Compound	Functional	Remark	Energy at the step's foot relative to the terrace [eV]
a single Cu adatom at an A step (with a square microfacet), with Al in every second site of its edge, of Cu(111)	PBEsol	the added element's arrangement is assumed	-0.771